one-shot HSE06 on r2SCAN+rVV10 orbitals and geometries gives a free-standing (111) film of 5 cation layers cut from polar orthorhombic (Pca21) HfO2 (polar axis c, 1×2 cell, with 1 × (OH⁻ added on the positive face and H⁺ added on the negative face) per 90 Å² cell) (remark: not checked against measurements; includes the effect of the field from its faces' net charge) an excess energy per surface area (mean of both faces, relative to the crystal and free H2O at 0 K) of 1.131 J/m², an energy relative to the bulk monoclinic (P21/c) phase and free H2O at 0 K of 388.9 meV per cation and an energy change from the bare film (per pair of charges put on the faces, taking up H2O, negative if favorable) of -2.534 eV.
PBEsol on r2SCAN+rVV10 geometries gives an isolated slab with 8 metal-atom layers built from bulk P42/nmc Hf0.5Zr0.5O2 in the (100) orientation (indexed on a 3.6 × 3.6 × 5.2 Å cell, Hf and Zr in alternate planes, in-plane lattice relaxed, with areas as cut, bare) (remark: not checked against measurements; the film left that phase as it relaxed, and what it became depends on the search) an excess energy per surface area (mean of both faces, relative to the crystal) of 0.772 J/m², an energy relative to the bulk monoclinic (P21/c) phase of 330.1 meV per cation and a magnitude of the difference between its faces' vacuum levels of 0.00 eV.
HSE06 on r2SCAN+rVV10 geometries gives an M-phase (P21/c) ZrO2 (001) film with 4 layers of metal ions and vacuum on both sides (uncapped, lattice free to relax in plane, pre-relaxation areas) (remark: not checked against measurements; the film left that phase as it relaxed, and what it became depends on the search) an excess energy per surface area (mean of both faces, relative to the crystal) of 0.877 J/m², an energy relative to the bulk monoclinic (P21/c) phase of 367.4 meV per cation and a magnitude of the difference between its faces' vacuum levels of 0.00 eV.